Computed values

Sn5SiGe4 (Cm, #8) by HSE06 → density of states within about 0.4 eV of the Fermi energy 0.042 states/eV per atom
In2Cu2Pd2TiZr (P-4m2, #115), Hf-on-Zr substitution, substitution level 1/4 by HSE06 → density of states within about 0.4 eV of the Fermi energy 0.339 states/eV per atom
PtIrCaSi2 (Cmme, #67), Ag-on-Ir substitution, substitution level 1/6 by r²SCAN+SOC → density of states within about 0.4 eV of the Fermi energy 0.351 states/eV per atom
Pd3Pt (P-6m2, #187), Ir-on-Pt substitution, substitution level 1/9 by PBEsol → density of states within about 0.4 eV of the Fermi energy 1.672 states/eV per atom
rock-salt InP, Si-on-In substitution, substitution level 1/16 by HSE06 → density of states within about 0.4 eV of the Fermi energy 0.373 states/eV per atom
Rh3ScB4 (P63/m, #176), Y-on-Sc substitution, substitution level 1/4 by LDA → density of states within about 0.4 eV of the Fermi energy 0.191 states/eV per atom
Ir2Ba (P4332, #212), neutral O at an interstitial site, 24-atom host supercell by HSE06 → density of states within about 0.4 eV of the Fermi energy 0.481 states/eV per atom
TcCs2Br4I2 (I4/mmm, #139), neutral Tc vacancy defect, 36-atom host supercell by r²SCAN+SOC (remark: doubtful: a missing or small moment may come from starting with too little spin, or none) → density of states within about 0.4 eV of the Fermi energy 0.766 states/eV per atom
W2Ir9Pt (P4/mmm) by GAM → density of states within about 0.4 eV of the Fermi energy 0.708 states/eV per atom
Pd3HfTe7Se (P3m1, #156) by BEEF-vdW → density of states within about 0.4 eV of the Fermi energy 0.453 states/eV per atom
Ni2ZrSi2 (I4/mmm, #139), Ge-on-Ni substitution, substitution level 1/10 by mBEEF → density of states within about 0.4 eV of the Fermi energy 0.422 states/eV per atom
AlRu2Nb (Fm-3m, #225), vanadium-on-Ru substitution, substitution level 1/16 by HSE12s → density of states within about 0.4 eV of the Fermi energy 0.022 states/eV per atom, spin polarization near the Fermi level -5.54 %, M_tot per cell 3 μ_B, maximum atom-resolved spin moment 2.418 μ_B
ScGe2 (P21/m, #11) by PBEsol → density of states within about 0.4 eV of the Fermi energy 0.413 states/eV per atom, shear modulus (VRH average) 65.97 GPa, Hill-averaged Young's modulus 158.9 GPa, VRH Poisson's ratio 0.204, v_L (polycrystal) 5.477 km s⁻¹, transverse acoustic velocity v_T in polycrystalline form 3.338 km s⁻¹
AlPtCoIr (P4mm, #99), Ge-on-Al substitution, x_Ge = 25% by HSE06 (remark: doubtful: the cell isn't fully relaxed) → density of states within about 0.4 eV of the Fermi energy 0.252 states/eV per atom, spin polarization near the Fermi level -16.54 %, M_tot per cell 10.27 μ_B, maximum atom-resolved spin moment 2.461 μ_B
ZrRu2Sn (Fm-3m), Si substituting for Sn, 1 in 8 by r²SCAN+SOC → density of states within about 0.4 eV of the Fermi energy 0.201 states/eV per atom
hexagonal Cr2N, As-on-N substitution (site 1 of 2), x_As = 16.7% by rev-vdW-DF2 → density of states within about 0.4 eV of the Fermi energy 1.005 states/eV per atom
Cu3AsTe4 (I-42m, #121) by PBEsol → density of states within about 0.4 eV of the Fermi energy 0.422 states/eV per atom
SnGe3Si10 (R3m, #160), Sb-on-Ge substitution (site 2 of 3), substitution level 1/9 by HSE06 → density of states within about 0.4 eV of the Fermi energy 0.142 states/eV per atom
TaMo2TiSe8 (Pmm2, #25) by HSE06 → density of states within about 0.4 eV of the Fermi energy 0.375 states/eV per atom
Pd5Te (Cmmm), neutral Pd vacancy (site 1 of 3), 36-atom cell by r2SCAN → density of states within about 0.4 eV of the Fermi energy 0.710 states/eV per atom
Mg9In2Sn (P4/mmm), Cd substituting for Mg (site 1 of 4), 1 in 36 by r2SCAN → density of states within about 0.4 eV of the Fermi energy 0.377 states/eV per atom
Ru2MgGe2 (I4/mmm, #139), Pb-on-Mg substitution, substitution level 1/5 by HSE06 → density of states within about 0.4 eV of the Fermi energy 0.257 states/eV per atom
La8Ge5Bi (I-4, #82), neutral Ge vacancy defect (site 1 of 2), 28-atom host supercell by rev-vdW-DF2 → density of states within about 0.4 eV of the Fermi energy 0.869 states/eV per atom
SrPtAlGaSi (C2) by SG4 → density of states within about 0.4 eV of the Fermi energy 0.375 states/eV per atom, ΔH_mix relative to SrPtAl2Si (I4mm) and SrPtGa2Si (I4mm) 5.568 meV atom⁻¹